DFT results

rhombohedral Al4C3 in R-3m, carriers: electrons | a thermal average over PBEsol's bands (fitted to HSE06's) (remark: not converged) | conduction-band conductivity mass m*$_σ$ based on HSE06 band energies: 0.549 m₀